DFT results

PET-OMat-S+D3(BJ) (machine-learned potential) run on ordered In0.5Ga0.5N in P3m1 finished: formation energy = -0.26 eV/atom
SevenNet-0 (machine-learned potential) run on Fe3NiB4 in Pmn21 finished: formation energy = -0.38 eV/atom